Computed values

formula & symmetry & functional & remark & result \\
\hline
ZrNbN2 & P-6m2 & DFT-LDA & without LO-TO splitting & top optical phonon 667 cm⁻¹ \\
SnCuO2 & P4/nmm & rev-vdW-DF2 & - & energy of formation -0.99 eV per atom \\